DFT results

Formula & Symmetry & System & Method & Remark & Formation energy [eV] \\
\hline
trigonal TiMoAlN & P-3m1 & neutral antisite Ti on the Mo sublattice (Ti$_{Mo}$), 32-atom supercell, elemental reference states & r2SCAN & - & -2.49 \\
tetragonal La$_{2}$Ni$_{4}$P$_{3}$ & I-4m2 & neutral La self-interstitial (La$_{i}$), 36-atom supercell, elemental reference states & r2SCAN & - & 2.10 \\
Ba3Ti4O9 & R-3m & neutral Ti vacancy (site 2 of 2), 32-atom cell, from the pure elements & MACE-MPA-0 (machine-learned potential) & - & 1.60 \\
B-Ta2O5 & C2/c & neutral O vacancy (site 3 of 3), 28-atom cell, Ta-rich & optB86b-vdW & doubtful: it includes the strain energy of another functional's geometry & 2.41 \\
rhombohedral Sc$_{7}$NiI$_{12}$ & R-3 & neutral Sc vacancy defect (Vac$_{Sc}$) (10-fold site), 40-atom supercell, elemental reference states & r2SCAN+rVV10 & doubtful: it includes the strain energy of another functional's geometry & 2.31 \\
triclinic La$_{8}$Ru$_{3}$Pt$_{2}$ & P-1 & neutral antisite Pt on the La sublattice (Pt$_{La}$) (site 2 of 4), 26-atom supercell, elemental reference states & rev-vdW-DF2 & doubtful: it includes the strain energy of another functional's geometry & 1.48 \\
monoclinic TiPtS$_{2}$Se$_{2}$ & Pm & neutral antisite Pt on the Se sublattice (Pt$_{Se}$) (next to 1 Pt and 2 Ti), 24-atom supercell, elemental reference states & MS0 & doubtful: it includes the strain energy of another functional's geometry & 1.72 \\
MgRh2Si & Cmcm & neutral Si vacancy, 24-atom cell, from the pure elements & HSE06 & doubtful: it includes the strain energy of another functional's geometry & 3.81 \\
tetragonal GeSi$_{2}$ & I4$_{1}$/amd & neutral H at an interstitial site (H$_{i}$), in the germanium-rich limit, using a cell of 30 atoms & PBEsol & - & 1.43 \\
orthorhombic Ru$_{3}$Co$_{5}$ & Cmm2 & neutral Co vacancy defect (Vac$_{Co}$) (next to 6 Co and 6 Ru), in the ruthenium-rich limit, using a cell of 32 atoms & r2SCAN & - & 2.07 \\
Zr3Pd4Sb4 & P1 & neutral Pd vacancy (site 3 of 4), 33-atom cell, from the pure elements & r2SCAN+SOC & doubtful: it includes the strain energy of another functional's geometry & 1.31 \\
Ti2MoAu & Fm-3m & neutral Au-on-Ti antisite, 32-atom cell, from the pure elements & r2SCAN-L & doubtful: it includes the strain energy of another functional's geometry & 1.09 \\